[PW91] Al6P2As3Sb in Cm: hole mass (harmonic mean over directions) = 0.302 m_e
[DFT-PBEsol] ScInAl2O6 in No. 146, substitutional cadmium impurity at the aluminum site (CdAl) (site 1 of 2), 1 of 8 replaced (remark: doubtful: it includes the strain energy of another functional's geometry): substitution energy = 7.52 eV
[DFT (LDA)] Ge2SSe in P21/m: hole mass (harmonic mean over directions) = 0.438 m_e
[PBE+D3(BJ)] ScSbSe2Te in No. 160: density of states within about 0.4 eV of the Fermi level = 0.193 states/eV per atom
[PET-OMat-S (machine-learned potential)] FePtNi2 in Pmmm: volume = 12.4 Å³ per atom
[PBE0@PBE] LiNbO3-type lithium tantalate: calculated smallest direct gap = 6.348 eV [measured: smallest direct gap 4.9 eV (298 K)]
[MACE-MPA-0 (machine-learned potential)] Ge2SiN4 in No. 9, substitutional gallium impurity at the germanium site (GaGe) (site 1 of 2), 1 of 8 replaced: substitution energy = 0.04 eV
[PET-OMat-S (machine-learned potential)] ordered Mg0.2Hg0.6Zn0.2Te in No. 44: lowest optical phonon at the zone centre (negative if imaginary) = 21.41 cm⁻¹
[SevenNet-l3i5 (machine-learned potential)] K2PbPCl in No. 65 (remark: doubtful: it relaxed to a cell whose proportions differ from the given one's by over 8%): shear modulus (Hill average) = 8.72 GPa, Young's modulus (Hill average) = 23.23 GPa, Poisson's ratio (Hill average) = 0.332, longitudinal speed of sound in a polycrystal = 3.216 km/s, transverse speed of sound in a polycrystal = 1.613 km/s, elastic Debye temperature = 164.9 K
[DFT-PBEsol] ordered Hf0.5Ti0.5O2 in No. 18, neutral hafnium monovacancy (VHf), 24-atom host supercell: net spin moment of the cell = 4 μB, largest spin moment on one atom = 0.541 μB
[PET-MAD-S 1.6 (machine-learned potential)] ordered GaSe0.5S0.5 in No. 164 (remark: doubtful: it includes the strain energy of another functional's geometry): formation energy = -0.73 eV per atom
[DFT (LDA)] BaSn5, (11-20) thin film, roughly 8 Å in thickness, outermost Sn sites occupied by Pb: work function = 3.89 eV
[HSE06@PBE] ordered Sb2Se1.5Te1.5 in No. 8, free-standing 2D crystal, 1-layer slab (remark: doubtful): ionization potential = 5.54 eV
[PBE+D3] SrZn2Ag in P4/mmm, (110) surface, 12.1 Å film (remark: doubtful: it includes the strain energy of another functional's geometry): surface energy = 0.74 J/m²
[DFT-PBE] ordered BaZr0.5Ti0.5O3 in No. 225, neutral barium monovacancy (VBa), 30-atom host supercell: mean outward shift of the defect site's first shell of neighbours = 0.047 Å, largest shift of a host atom = 0.086 Å
[DFT-PBE] Pd3Ni4 in R-3m, Li substituting for Pd (next to 3 Ni and 9 Pd), 16.7% Li: lattice constant a = 2.643 Å, lattice constant c = 44.50 Å, mean distance from the doped site to its 12 nearest neighbours = 2.635 Å, change in volume per atom = -1.538 %